Compound	Space group	Theory	Result
orthorhombic BaMgSn2	Pnma, No. 62	r2SCAN	mean Bader charge (Ba) 1.23 e; mean Bader charge (Mg) 1.42 e; mean Bader charge (Sn) -1.32 e
tetragonal FrI2F	P4/mmm, No. 123	r²SCAN+rVV10	volume 39 Å³/atom
tetragonal YScCu2As4	P4mm, No. 99	r2SCAN	volume 18 Å³/atom
cubic Y2Pd6B	Fm-3m, No. 225	r2SCAN	formation energy -0.8 eV/atom
orthorhombic CuInTiS3	Cmcm, No. 63	r2SCAN	volume 19 Å³/atom
monoclinic Na3BiPu2Te6	C2/m, No. 12	r²SCAN+rVV10	magnetic moment 0.0 μB/atom
trigonal NaLi2LaAs2	P-3m1, No. 164	r2SCAN	formation energy -1.1 eV/atom
rhombohedral BaNi3(CO3)4	R32, No. 155	r²SCAN+U	formation energy -1.7 eV/atom